{"compound": "Ir(211) with adsorbed SiH3OC(CH3)(CHC(CH3)(O))", "method": "rev-vdW-DF2", "remark": "a lower, chelated state may have been missed; some starts fell apart, so it may be short-lived", "ΔE_ZPE,ads [eV]": -0.02, "adsorbate net charge from Bader charge analysis [e]": -0.33, "work function change upon adsorption at one adsorbate per 1.09 nm² [eV]": -0.98, "highest adsorbate normal-mode frequency (harmonic approximation) [cm^-1]": 3044}
{"compound": "two-atom system of uncharged Kr and Cs in free space", "system": "lowest electronic state found, relative to the separated-atom limit", "method": "scalar-relativistic Hartree-Fock", "remark": "not checked against measurements", "interaction energy at a separation of 1.3 Å [eV]": 97.99, "interaction energy at a separation of 1.4 Å [eV]": 72.39, "interaction energy at a separation of 1.5 Å [eV]": 54.00, "interaction energy at a separation of 1.6 Å [eV]": 40.34, "interaction energy at a separation of 1.8 Å [eV]": 22.82, "interaction energy at a separation of 2 Å [eV]": 12.97}
{"compound": "a shorted capacitor of wurtzite AlN (0001) between Re(0001) electrodes", "system": "8 cation planes thick, hcp Re strained to fit the film, abrupt single-domain model", "method": "RPBE on r2SCAN+rVV10 geometries", "remark": "the same calculation in HSE06 missed its lab check", "electron SBH at the interface on the tail side of the polarization vector [eV]": 2.19, "electron injection barrier at the electrode to which the polarization points [eV]": 2.46, "φBp at the interface where P points from the electrode into the film [eV]": 2.16, "depth of the valence-band maximum below the electrode Fermi level (P toward the interface) [eV]": 1.89}
{"compound": "the aqueous conversion of [Cu(C2O4)(H2O)]⁻ (T-shaped, singlet, ligand bound by 2 carboxyl O) to [Cu(C2O4)(H2O)2]⁻ (seesaw, singlet, ligand bound by 2 carboxyl O)", "system": "balanced by liquid water; ligand, in any protonation state: oxalate", "method": "ωB97M-V/SMD//B3LYP-D4 with 12 explicit outer waters and a learned potential's vibrations", "remark": "not checked against measurements; unsure by about 10 kJ/mol", "standard Gibbs energy difference (products − reactants) at 25 °C [kJ mol⁻¹]": 6.0}
{"compound": "vacant O site near the boundary between HfO2/SiO2 and a Si0.75Ge0.25(001) layer constrained to the in-plane Si lattice constant", "system": "2.6 Å into the amorphous SiO2 from interface 1, the upper (001) face of Si0.75Ge0.25 against SiO2, total charge 0, reaction: among the atoms of Si-Si + H2, a step that breaks H-H and forms Hf-O, Si-H and Si-H", "method": "HISS", "remark": "one path at one site in one model; a more direct path may be much lower; not checked against measurements", "activation energy of the reverse reaction [eV]": 4.26}
{"compound": "pristine Ag(111) surface", "system": "removal of one surface atom as Ag(g), periodic surface cell, 0.86 nm² in area", "method": "RPBE//r2SCAN+rVV10", "remark": "not checked against measurements; an upper bound", "E_rem, lowest value among the sites found, any ligands sourced from the surface [eV]": 2.57}
{"compound": "the reaction C2H5* → C2H4* + H* on Ni(111)", "method": "r2SCAN+rVV10//rev-vdW-DF2", "remark": "not checked against measurements", "reaction energy at infinite separation of the adsorbed species [eV]": -0.33}
{"compound": "the reaction CCHCO* → CHC* + CO* on Ru(10-15)", "method": "optB88-vdW//rev-vdW-DF2", "remark": "the same calculation in rev-vdW-DF2 missed its lab check", "activation energy from the adsorbed reactant [eV]": 0.23}
{"compound": "F-terminated β-Ga2O3(010) (11.6 F/nm²)", "system": "reaction Ga* + F* + Ga(NMe2)3(g) → Ga(NMe2)* + GaF(NMe2)2(g) at a top Ga atom (originally bonded to 3 F and 2 O), periodic surface cell, 1.37 nm² in area", "method": "HSE06-D3(BJ)//r2SCAN+rVV10", "remark": "not checked against measurements; the surface is metastable, as it has a lower form", "ligand-uptake reaction energy [eV]": -1.25}
{"compound": "gaseous MnCp2⁺", "system": "triplet, cation of: bis(cyclopentadienyl)manganese", "method": "ωB97M-V//ωB97X-D3(BJ)", "Eel(quintet) − Eel(triplet) [eV]": 0.34}
{"compound": "two-atom system of uncharged Na and Ta in free space", "system": "lowest electronic state found, positive when Ta carries the partial positive charge", "method": "scalar-relativistic r2SCAN", "electric dipole moment μ(r = 0.6 Å) [D]": -0.61, "electric dipole moment μ(r = 0.7 Å) [D]": -0.04, "electric dipole moment μ(r = 0.8 Å) [D]": -0.34, "electric dipole moment μ(r = 0.9 Å) [D]": -0.68, "electric dipole moment μ(r = 1 Å) [D]": -0.89, "electric dipole moment μ(r = 1.1 Å) [D]": -1.06}
{"compound": "product complex of the gas-phase reaction MoCl5 + Si(OCH3)(OSiH3)3 → Mo(OSi(OSiH3)3)Cl4 + CH3Cl", "system": "doublet; second reactant: a molecular model of a methoxy group; surface modeled: silica", "method": "r2SCAN-D4//ωB97X-D3(BJ)", "remark": "not checked against measurements", "relative enthalpy ΔH at 298 K (isolated reactants taken as zero) [kJ mol⁻¹]": -87.6}
{"compound": "gas-phase ion-pair formation e⁻ + BCl3(thf) → BCl2(thf)⁺ + Cl⁻ + e⁻", "system": "thf: tetrahydrofuran", "method": "B2GP-PLYP-D3(BJ)//ωB97X-D3(BJ)", "remark": "not checked against measurements", "thermodynamic energy threshold E_thr at 0 K [eV]": 6.22}
{"compound": "the gas-phase dissociative ionization e⁻ + MoF5(NHMe) → MoF4(NHMe) + F⁺ + 2 e⁻", "method": "r2SCAN-D4//ωB97X-D3(BJ)", "remark": "not checked against measurements", "thermodynamic energy threshold E_thr at 0 K [eV]": 21.24}
{"compound": "HfO2", "space_group": "P21/c", "system": "(-111) surface, baddeleyite structure, axes a < b < c, β = 100°, 15.7 Å slab, relaxed in the 1×1 cell, cut between atomic planes 0.67 Å apart, with O outermost on both sides", "method": "DFT-r2SCAN", "remark": "on a k-mesh that may miss the band edges", "calculated electronic gap of the slab including its surface bands [eV]": 4.25}
{"compound": "Al on Zr's site in a stack of monoclinic ZrO2(010) between TiN(001) electrodes", "system": "10.7 Å from the electrode's outer plane at interface 2, in the monoclinic ZrO2, at a site bonded to 7 O, 9.2×10¹³ per cm²", "method": "DFT-r2SCAN", "remark": "one site in one model; includes a wider rearrangement of the stack; not checked against measurements", "ΔHf at the electrode Fermi level vs. fcc Al and hcp Zr [eV]": 1.54}
{"compound": "amorphous In-Ga-Zn oxide (In:Ga:Zn = 2:1:2)", "system": "Zn atom (bonded to 4 O at 1.88 to 2.04 Å), defect-free, quenched sample 2", "method": "LAK on r2SCAN geometries", "remark": "such values missed their lab check; a learned potential made the glass", "⁶⁷Zn quadrupole coupling C_Q (eQV_zz/h) [MHz]": -22.5}
{"compound": "amorphous InGaZnO4 of low density (5.24 g/cm³)", "system": "In atom (neighbours O at 2.06, 2.10, 2.13, 2.16 and 2.33 Å; nearest metal Zn at 2.98 Å; 4.39 Å from the defect) at an O vacancy holding one H (charge 0; as H on metal; the missing O was bonded to 1 In, 1 Ga and 1 Zn; nearest metals Ga at 1.7 Å, Zn at 1.9 Å, Zn at 2.9 Å, In at 3.1 Å and In at 3.6 Å)", "method": "HSE06 on r2SCAN geometries", "remark": "a learned potential made the glass; it may ionize in a larger cell", "s-projected atomic spin population (PAW sphere) [electrons]": 0.013, "p component of the local spin magnetization in the PAW sphere [electrons]": 0.003, "local d spin magnetization in the PAW sphere [electrons]": 0.001}
{"compound": "Sn atom inserted into amorphous SiO2", "system": "charge state q = +2, lowest-energy site per supercell, averaged over supercells", "method": "DFT-r2SCAN", "remark": "this method missed its lab check; a learned potential made the glass", "NN distance around Sn [Å]": 2.25}
{"compound": "elementary step CH3C(CH2)NC(CH3)NC(CH2)CH2* + O* → CH3C(CH)NC(CH3)NC(CH2)CH2* + OH* on Cu(111)", "method": "harmonic transition-state theory on RPBE//rev-vdW-DF2", "base-10 logarithm of the per-site forward rate constant in s⁻¹ at 200 °C and unit coverages": 6.3, "base-10 logarithm of the per-site forward rate constant in s⁻¹ at 300 °C and unit coverages": 7.4, "base-10 logarithm of the per-site forward rate constant in s⁻¹ at 400 °C and unit coverages": 8.2, "log10 kb (s⁻¹ per site, unit coverages) at 300 °C": 5.8}
{"compound": "Si2H6* → 2 SiH3* on Cl-precovered Rh(111) (4.0 Cl/nm²)", "system": "slab area 1.01 × 10⁻¹⁴ cm² per cell", "method": "r2SCAN+rVV10//rev-vdW-DF2", "remark": "the same calculation in rev-vdW-DF2 missed its lab check on clean surfaces' barriers; the path may rise further; any barrier to entering the layer is left out; only an estimate, as no saddle converged; the slab's lower magnetic state isn't used; further bonds break past the saddle", "energy of the activated complex relative to the reactant in the gas phase [eV]": -0.78}
{"compound": "gaseous V(iPr)Cl3", "system": "name: trichloro(isopropyl)vanadium", "method": "ωB97X-D3(BJ)", "vibrational zero-point energy [eV]": 2.642}
{"compound": "surface reaction SiCl3N(CH3)2_ads → N(CH3)2_ads + SiCl3_ads on CoSi2(111), Si termination", "method": "harmonic transition-state theory on r2SCAN+rVV10//rev-vdW-DF2", "remark": "the same calculation in rev-vdW-DF2 missed its lab check on barriers; only an estimate, as no saddle converged", "log10(kf/s⁻¹) at 200 °C": -0.9, "log10(kf/s⁻¹) at 300 °C": 1.2, "log10(kf/s⁻¹) at 400 °C": 2.8, "log10 kb (s⁻¹ per site, unit coverages) at 300 °C": -6.6, "log10 of the reactive uptake coefficient per gas-surface collision at T = 300 °C": -11.0}
{"compound": "reaction GeCl2I2(g) + e⁻ → GeCl2I⁺(g) + I(g) + 2e⁻", "method": "r2SCAN-D4//ωB97X-D3(BJ)", "remark": "not checked against measurements", "thermodynamic energy threshold E_thr at 0 K [eV]": 10.56}